Within DD-RSH-CAM, carbon on the nitrogen site (C_N) in InN (remark: a further charge may be stable; this method missed its lab check) is found to have an only stable charge of 0.00 e. Gallium on the indium site (Ga_In) in InP was studied in DD-RSH-CAM, where its only stable charge equals 0.00 e. Within DD-RSH-CAM, indium on the aluminum site (In_Al) in AlSb is found to have an only stable charge of 0.00 e. Within r2SCAN with HSE06 band edges, potassium on the barium site (K_Ba) in tetragonal TiBaO3 in P4mm, tetragonal (remark: the perfect host is probably unstable at 0 K; a further charge may be stable; this method missed its lab check) is found to have an only stable charge of -1 e.